Computed values

PBEsol gives the (10-10) surface of Sc2Au3In (P-3m1) (12.3 Å film) a near-Fermi-level density of states (DOS, window half-width ≈ 0.2 eV) of 0.565 states/eV per atom.
OFR2 gives a neutral Y interstitial in Mg3Y3CuZnGa (P3) (27-atom cell) a near-Fermi-level density of states (DOS, window half-width ≈ 0.4 eV) of 0.654 states/eV per atom.
LDA gives the (110) face of zircon-type ScAsO<sub>4</sub> (4.8 Å film) a surface energy γ of 1.06 J m⁻².
HSE06 gives the (010) surface of Cu2CdGeSeTe3 (Cm) (8.5 Å film) an ionisation energy of 5.58 eV.
PET-OMat-S (machine-learned potential) predicts that Ag2CuAl4 (Imm2) has an E<sub>form</sub> of -0.03 eV atom⁻¹.
HSE06 gives the (11-20) surface of MgCd2ZnSe4 (P3m1) (4.2 Å film) an electron affinity (EA) of 3.29 eV.
HISS predicts that Ga<sub>7</sub>P<sub>6</sub>Sb (R3m) has a calculated largest energy gap near the Fermi level of 0.894 eV and a calculated electronic gap between occupied and empty levels of 0.894 eV.
r²SCAN predicts that a neutral O vacancy (site 2 of 4) in Mg5Zn3O8 (P2/m) (32-atom cell) has an average nearest-neighbor outward relaxation at the defect site of -0.042 Å and a displacement d<sub>max</sub> of the most displaced host atom of 0.459 Å.
BEEF-vdW gives the neutral Ge self-interstitial (Ge<sub>i</sub>) in LaYRh<sub>2</sub>Ge<sub>4</sub> (C2/m) (32-atom cell, from the pure elements) (remark: doubtful: it includes the strain energy of another functional's geometry) a defect formation energy of 1.03 eV.
r²SCAN predicts that the (100) surface of BaIr4In6 (I-42m) (10.5 Å film) has a mean distance to the closest neighbouring atom of 2.712 Å, a geometric slab thickness excluding atomic radii of 9.888 Å and a shortest interatomic distance d<sub>min</sub> of 2.566 Å.
LDA predicts that the (100) face of RbAgO<sub>2</sub> (Cmcm) (11.6 Å film) (remark: doubtful: it includes the strain energy of another functional's geometry) has a surface energy γ of 0.27 J m⁻².
SevenNet-0 (machine-learned potential) predicts that a neutral missing Ga atom (v<sub>Ga</sub>) (4-fold site) in Sr<sub>2</sub>Pt<sub>4</sub>Ga<sub>3</sub>As (C222) (30-atom cell, from the pure elements) (remark: doubtful: it relaxed to a cell whose proportions differ from the given one's by over 8%) has a defect formation energy of 0.87 eV.
HISS+SOC gives the (010) face of Y<sub>3</sub>CoTe (P2<sub>1</sub>/m) (5.8 Å film) a calculated band-gap energy of 0.00 eV.
SevenNet-l3i5 (machine-learned potential) gives CaZrO<sub>3</sub> (Cmcm) a min. optical phonon freq. at Γ (imag. as negative) of 62.18 cm⁻¹.
TM predicts that I substituting for Te (site 3 of 4) in HfSnTe4 (P3m1) (1 in 16) (remark: doubtful: it includes the strain energy of another functional's geometry) has a ΔE<sub>sub</sub> of -0.29 eV.
rVV10 gives Ga-site Mg (Mg<sub>Ga</sub>) (next to 1 In and 3 Se) in InGaSe<sub>2</sub> (P-6m2) (1 in 12) (remark: doubtful: the moment doesn't fit the electron count, so bands are partly filled on this k-mesh) a net spin magnetic moment per cell of 0.554 μB and a max. atomic spin moment m<sub>s</sub> of 0.049 μB.